First-principles data

bare Ru(0001), reaction NiCp2 → C10H9Ni* + H* (by C-H scission; NiCp2 = bis(cyclopentadienyl)nickel), 1.01 nm² cell
functional: rev-vdW-DF2//r2SCAN+rVV10
remark: r2SCAN+rVV10 missed its lab check on barriers; crowded by its periodic images
transition-state energy relative to the separated reactants: -3.64 eV

amorphous SiO<sub>2</sub> with 4.1 OH per 100 Å² of surface, reaction O-H* + Ru(EtCp)2 → O-Ru(EtCp)* + EtCpH (Ru(EtCp)2 = bis(ethylcyclopentadienyl)ruthenium) at a full inhibitor layer of trimethoxy(phenyl)silane (bound by SiPh(OMe)3 + H* → SiC8H11O2* + CH4O; 2.1 per nm²), 1.45 nm² cell
functional: r2SCAN+rVV10
remark: not checked against measurements; one patch of a glass that a learned potential made; the slab has a lower form
transition-state energy relative to the separated reactants: 2.07 eV
barrier height measured from the adsorbed state: 2.81 eV
energy change of reaction from isolated reactants to adsorbed products: 1.21 eV
E(separated products) − E(separated reactants): 1.86 eV

amorphous SiOCN with 11 at.% H (Si<sub>40</sub>O<sub>40</sub>N<sub>18</sub>C<sub>10</sub>H<sub>14</sub> model), reaction Si-C + HF → Si-F + H-C of one molecule with one Si-C bond, at one 1.98 Å bond picked for a low product, with the attacked Si bonded to 3 O and 1 C, and the leaving C to 2 H and 2 Si at angles of 101°, 102° and 140° to the bond
functional: r2SCAN+rVV10
remark: barely checked against measurements; the glass is a bond-switching model; probably about 0.2 eV too low, to judge by coupled cluster on molecules
barrier height ΔE‡ relative to the infinitely separated molecule and glass: 0.77 eV
ΔE‡ relative to the molecule's lowest minimum beside the bond: 1.29 eV

amorphous HfAl<sub>2</sub>O<sub>5</sub> network, reaction Al-O + NH3 → Al-NH2 + H-O of one molecule with one Al-O bond, at one 1.83 Å bond picked for a low transition state and for a low product, with the attacked Al bonded to 4 O, and the leaving O to 2 Al and 1 Hf at angles of 109° and 132° to the bond
functional: rev-vdW-DF2 on r2SCAN+rVV10 geometries
remark: barely checked against measurements; a learned potential made the glass; other bonds change too; probably about 0.2 eV too low, to judge by coupled cluster on molecules; the search is unsure in glasses with a metal
barrier height ΔE‡ relative to the infinitely separated molecule and glass: 1.64 eV

amorphous HfO<sub>2</sub> with 6.7 OH per 100 Å² of surface, reaction O-H* + HfCl4 → O-HfCl3* + HCl at a full inhibitor layer of ethanol (bound by EtOH + OH* → C2H5O* + H2O; 5.9 per nm²), 1.19 nm² cell
functional: r2SCAN+rVV10
remark: not checked against measurements; one patch of a glass that a learned potential made
transition-state energy relative to the separated reactants: 0.78 eV
barrier height measured from the adsorbed state: 1.33 eV
change in transition-state energy due to the inhibitor (inhibited − uninhibited, most favorable site on each): 2.42 eV
energy change of reaction from isolated reactants to adsorbed products: -0.65 eV
E(separated products) − E(separated reactants): 0.03 eV

bare (110) face of tungsten, reaction Mo(C6H6)2 → C12H11Mo* + H* (by C-H scission) at a full inhibitor layer of (dimethylamino)trimethylsilane (bound by SiMe3(NMe2) → SiC5H14N* + ½ H2; 2.0 per nm²), 1.48 nm² cell
functional: rev-vdW-DF2//r2SCAN+rVV10
remark: not checked against measurements; a structure isn't fully relaxed; the inhibitors move aside, over an unknown barrier
transition-state energy relative to the separated reactants: 1.33 eV
change in transition-state energy due to the inhibitor (inhibited − uninhibited, most favorable site on each): 4.52 eV

wurtzite-type CoO(0001) surface with a bridging OH coverage of 5.7 nm⁻² (model of the native oxide of Co), reaction O-H* + Hf(NMe2)4 → O-Hf(NMe2)3* + HNMe2 (Hf(NMe2)4 = tetrakis(dimethylamido)hafnium) at a full inhibitor layer of acetic acid (bound by AcOH + OH* → C2H3O2* + H2O; 5.7 per nm²), less one molecule per cell,, 1.40 nm² cell
functional: optB88-vdW//r2SCAN+rVV10
remark: not checked against measurements; this method nearly closes the oxide's gap
transition-state energy relative to the separated reactants: 0.30 eV
barrier height measured from the adsorbed state: 1.36 eV
energy change of reaction from isolated reactants to adsorbed products: -0.58 eV
E(separated products) − E(separated reactants): -0.74 eV

β-phase Si<sub>3</sub>N<sub>4</sub>(0001) covered by 6.0 OH and 6.0 NH per nm², reaction O-[C4H12NSi]* + Ru(EtCp)2 → O-Ru(EtCp)* + [C4H12NSi]EtCp (Ru(EtCp)2 = bis(ethylcyclopentadienyl)ruthenium) at a full inhibitor layer of bis(dimethylamino)dimethylsilane (bound by SiMe2(NMe2)2 + H* → SiC4H12N* + C2H7N; 2.0 per nm²), less one molecule per cell,, 1.50 nm² cell
functional: rev-vdW-DF2//r2SCAN+rVV10
remark: not checked against measurements; from a constrained structure, not a true saddle; the slab has a lower form
transition-state energy relative to the separated reactants: 5.04 eV
barrier height measured from the adsorbed state: 6.10 eV

amorphous Al<sub>2</sub>O<sub>3</sub> with 7.2 OH per 100 Å² of surface, reaction O-H* + MoOCl4 → O-MoOCl3* + HCl at a full inhibitor layer of (dimethylamino)trimethylsilane (bound by SiMe3(NMe2) + H* → SiC3H9* + C2H7N; 2.7 per nm²), 1.11 nm² cell
functional: r2SCAN+rVV10
remark: not checked against measurements; one patch of a glass that a learned potential made; the slab has a lower form
transition-state energy relative to the separated reactants: 0.68 eV
barrier height measured from the adsorbed state: 1.40 eV
change in transition-state energy due to the inhibitor (inhibited − uninhibited, most favorable site on each): 1.95 eV
energy change of reaction from isolated reactants to adsorbed products: 0.46 eV
E(separated products) − E(separated reactants): 0.46 eV

native oxide of molybdenum, modeled as amorphous MoO<sub>3</sub> with 4.1 OH per nm², reaction MoCl5 → MoCl4* + Cl* at a full inhibitor layer of 3-hexyne (bound by hexyne + H* → C6H11*; 2.7 per nm²), less one molecule per cell,, 1.46 nm² cell
functional: optB88-vdW//r2SCAN+rVV10
remark: not checked against measurements; one patch of a glass that a learned potential made; the top may be a constrained point on the way into the layer
transition-state energy relative to the separated reactants: -0.73 eV
barrier height measured from the adsorbed state: 0.32 eV
change in transition-state energy due to the inhibitor (inhibited − uninhibited, most favorable site on each): 0.15 eV

bare (111) face of copper, reaction [C6H6N]* + TaCl5 → Cl* + [C6H6N]TaCl4 at a full inhibitor layer of aniline (bound by aniline → C6H6N* + ½ H2; 5.4 per nm²), 1.48 nm² cell
functional: r2SCAN+rVV10
remark: not checked against measurements; a lower path may exist; an inhibitor lifts off the surface, over an unknown barrier; the top may be a constrained point on the way into the layer
transition-state energy relative to the separated reactants: 6.01 eV

amorphous Ta<sub>2</sub>O<sub>5</sub> with 4.7 OH per 100 Å² of surface, reaction O-H* + MoO2Cl2 → O-MoO2Cl* + HCl at a full inhibitor layer of ethanol (bound by EtOH + OH* → C2H5O* + H2O; 4.7 per nm²), less one molecule per cell,, 1.27 nm² cell
functional: rev-vdW-DF2//r2SCAN+rVV10
remark: not checked against measurements; from a constrained structure, not a true saddle; one patch of a glass that a learned potential made; the products lie above the transition state; the slab has a lower form
transition-state energy relative to the separated reactants: -0.48 eV
change in transition-state energy due to the inhibitor (inhibited − uninhibited, most favorable site on each): 0.66 eV

bare Mo(110), reaction [C5H14NSi]* + Mo(NMe2)4 → NMe2* + [C5H14NSi]Mo(NMe2)3* (Mo(NMe2)4 = tetrakis(dimethylamido)molybdenum) at a full inhibitor layer of (dimethylamino)trimethylsilane (bound by SiMe3(NMe2) → SiC5H14N* + ½ H2; 2.0 per nm²), 1.54 nm² cell
functional: rev-vdW-DF2//r2SCAN+rVV10
remark: not checked against measurements; an unconfirmed saddle
transition-state energy relative to the separated reactants: 1.48 eV
barrier height measured from the adsorbed state: 2.01 eV

hydroxylated monoclinic ZrO2(-111), with 4.5 bridging OH per nm², reaction Ru(tmm)(CO)3 → Ru(tmm)(CO)2* + CO (Ru(tmm)(CO)3 = tricarbonyl(trimethylenemethane)ruthenium) at a full inhibitor layer of acetylacetone (enol) (bound by Hacac + OH* → C5H7O2* + H2O; 3.0 per nm²), 1.33 nm² cell
functional: ωB97M-V//r2SCAN+rVV10
remark: not checked against measurements; from a constrained structure, not a true saddle
transition-state energy relative to the separated reactants: 3.56 eV
barrier height measured from the adsorbed state: 4.08 eV
change in transition-state energy due to the inhibitor (inhibited − uninhibited, most favorable site on each): 2.87 eV